Within r2SCAN, an O atom (bonded to 2 In and 1 Zn; 2.37 Å from the defect) at interstitial H (charge +1; as a hydroxyl; nearest metals Zn at 2.3 Å, Zn at 2.5 Å, In at 2.5 Å, In at 2.6 Å and In at 2.8 Å) in InGaZnO4 with an amorphous structure (remark: such values missed their lab check; a learned potential made the glass) is found to have a ¹⁷O quadrupole coupling C_Q (eQV_zz/h) of 3.07 MHz and a quadrupolar asymmetry of 0.60.
Within CCSD(T)//ωB97X-D3(BJ), the WH2 + Cl⁺ + 2e⁻ channel in the electron ionization of gas-phase WH2Cl (remark: not checked against measurements) is found to have a thermochemical reaction threshold ΔE(0 K) of 17.31 eV.
The reaction BH3(g) → BH2* + H* (dissociative adsorption) at the two atoms of one dimer (bare Si and bare Si) on clean Si(001) 2×1 surface, four-dimer cell (1.18 nm² slab cell) was studied in r2SCAN+rVV10, where its ΔE_ZPE of the intrinsic activation barrier (adsorbed state → TS) equals -0.05 eV, its ΔE_ZPE of the TS with respect to the separated reactants equals 0.06 eV, its change in zero-point energy on adsorption, before reaction equals 0.10 eV and its zero-point energy correction to the reaction energy from the separated reactants to the product equals 0.07 eV.
gas-phase ligand exchange between RhCl(CO)2 and SiH(CH3)3 to form RhH(CO)2 and SiCl(CH3)3 was studied in ωB97M-V//ωB97X-D3(BJ) (remark: not checked against measurements), where its molar reaction enthalpy ΔrH at T = 298 K equals -35.4 kJ/mol, its reaction free energy ΔG at 100 °C and 1 bar equals -38.3 kJ/mol, its reaction free energy ΔG at 200 °C and 1 bar equals -39.3 kJ/mol, its reaction free energy ΔG at 300 °C and 1 bar equals -40.5 kJ/mol and its reaction free energy ΔG at 400 °C and 1 bar equals -41.7 kJ/mol.